First-principles data

formula & symmetry & case & method & share of the lattice thermal conductivity that is tunnelling between modes at 300 K by the Boltzmann equation in r2SCAN, with one element's mass changed [%] & share of the heat-carrying phonons' scattering that is by four-phonon collisions at 300 K by the Boltzmann equation in r2SCAN, with one element's mass changed [%] & free path beyond which half of the heat is carried at 300 K by the Boltzmann equation in r2SCAN, with one element's mass changed [nm] & lattice thermal conductivity along a at 300 K by the Boltzmann equation in r2SCAN, with one element's mass changed [W/(m K)] & lattice thermal conductivity along b at 300 K by the Boltzmann equation in r2SCAN, with one element's mass changed [W/(m K)] & lattice thermal conductivity along c at 300 K by the Boltzmann equation in r2SCAN, with one element's mass changed [W/(m K)] \\
\hline
ScZn$_2$KO$_4$ & R$\bar{3}$m & temperature: 300, mass of: Sc, mass: 115.0 & Boltzmann equation in r²SCAN, with Sc's mass set to 115 & 1.93 & 5.9 & 48.0 & 15.51 & 15.51 & 7.75 \\
Lu$_{2}$O$_{3}$ (lutetium(III) oxide) & No. 167 & temperature: 300, mass of: Lu, mass: 45.0 & Boltzmann equation in r²SCAN, with Lu's mass set to 45 & 3.00 & 3.0 & 63.6 & 17.47 & 17.47 & 15.99 \\